r²SCAN predicts that Ga1 Mn5 [#65] has a volume of 15 Å³ per atom.
GW (G0W0 from r2SCAN) predicts that Ba1 Bi2 O6 [#162] (start: r²SCAN) has a computed band gap of 3.2 eV. In experiments on it, the optical gap is 1.93 eV (diffuse reflectance).
r²SCAN gives As2 Mg2 Sr1 [#164] a volume of 25 Å³ per atom.
r²SCAN predicts that a Be_i center in Co1 La3 [#62] (remark: with one Co atom pushed out of its site) has a volume that one added Be atom takes up of 11.8 Å³.
r²SCAN gives RbAs [P212121] a shear modulus of 8 GPa and a Young's modulus of 20 GPa.
r²SCAN predicts that the (110) In2 Se1 Si1 surface [#122] has a surface energy of 0.6 J/m².
BEEF-vdW, on RPBE's structures gives the (110) Co2 Nb3 Si1 surface [#227] an adsorption energy of H by BEEF-vdW of -0.74 eV.
HSE predicts that Cu1 K1 S3 Th1 [#63] (remark: another defect is cheaper) has an energy of the cheapest swap of two unlike atoms of 2.77 eV.
r²SCAN gives Ag1 Cu1 Si1 Te4 Zn1 [#82] a density of 5.70 g/cm³, an energy above competing phases of 26 meV/atom and a cohesive energy of 2.96 eV/atom.
GW (G0W0 from r2SCAN) predicts that Be1 Cd3 S4 [#121] (start: r²SCAN) has a computed band gap of 3.1 eV.
r2SCAN+rVV10 predicts that the (0001) Mo1 Pd4 surface [#166] has a work function of 5.4 eV.
r²SCAN predicts that P1 S5 Zr4 [#12] has a bulk modulus of 76 GPa.
r²SCAN gives the (10-10) surface of Sc4SbTe3 [P63/mmc] a surface energy of 0.7 J/m².
r²SCAN gives O48 Rh8 Sc1 Sr7 Te8 [#5] a volume of 14 Å³ per atom.
r²SCAN predicts that Ge1 Ta1 [#62] has a density of 12.70 g/cm³, an energy above competing phases of 264 meV/atom, a cohesive energy of 5.99 eV/atom and a states at Fermi level of 0.67 per eV per atom.
r²SCAN gives a V_Cu[0] center in Al1 Cd1 Cu1 Te3 [#8] a change of the net moment by a vacancy of 0.00 μB.
r²SCAN predicts that Se1 Te3 Zn4 [#215] has a formation energy of -0.6 eV per atom.
HSE predicts that KNd(SO4)2 [C2/m] (remark: 4f levels left out) has a computed band gap of 7.3 eV.
the study of a defect (r2SCAN, against HSE06's band edges) predicts that a Pd_i center in Ag3 Ge3 P6 Sn2 [#217] has a defect's formation energy in mid-gap, under the growth that favours it of 1.69 eV and an interstitial's formation energy in mid-gap, from its element of 0.53 eV.
r2SCAN+rVV10 predicts that the (10-13) surface of Ta2Cr3Si [P63/mmc] (no spin) has a surface energy of 3.7 J/m².
r2SCAN+rVV10 predicts that I1 Pt1 Sb1 [#131] has a volume of 30 Å³ per atom.
r²SCAN predicts that Hf2VAl3 [R-3m] has a largest atomic moment of 1.90 μB, a magnetisation of 0.00 T, a size of the spin polarisation at Fermi level of 0.00 % and a lead of parallel spins over the best other order of -288 meV per magnetic atom.
HSE predicts that Ag2 Al2 S3 Se1 [#5] has a magnetic moment of 0.0 μB per atom.
r2SCAN+rVV10 gives Sn1 Te1 Zr1 [#129] an elongation of the equilibrium shape of 1, a flatness of the equilibrium shape of 1.61, a share of the equilibrium shape on its main form of face of 41 %, a mean surface energy of the equilibrium shape of 0.81 J/m², a formation energy of a 5 nm particle of -0.660 eV per atom and a sphericity of the equilibrium shape of 0.88.
r2SCAN+rVV10 gives a V_Mn[0] center in Mg3 Mn1 Te4 [#31] (at the Mn-rich extreme) a formation energy of 3.4 eV.
r²SCAN predicts that Ba1 C1 Cl1 N1 S1 [#11] has a density of 3.26 g/cm³, an energy above competing phases of 80 meV/atom and a cohesive energy of 5.05 eV/atom.
r²SCAN predicts that Bi4 La2 Ni1 [#115] (remark: with most of the surface rearranged) has an elongation of the equilibrium shape of 1.07, a flatness of the equilibrium shape of 1, a share of the equilibrium shape on its main form of face of 57 %, a mean surface energy of the equilibrium shape of 0.64 J/m², a formation energy of a 5 nm particle of -0.584 eV per atom and a sphericity of the equilibrium shape of 0.92.
derived from HSE06, and from the study of doping limits (r2SCAN, against HSE06's band edges) gives Ca1 O5 Sn2 [#63] a span between the two doping limits of 2.37 eV.
r²SCAN predicts that the (110) Ga1 Mg6 Sn2 surface [#71] has a surface energy of 0.6 J/m².
r²SCAN gives the (111) surface of A15 Mo3Al [Pm-3n] a surface energy of 3.3 J/m².
HSE gives Ba3 S8 V2 [#166] a computed least direct gap of 2.38 eV.
r2SCAN+rVV10 predicts that Ba2 Li3 Mg1 Sb4 [#115] has a bulk modulus of 40 GPa.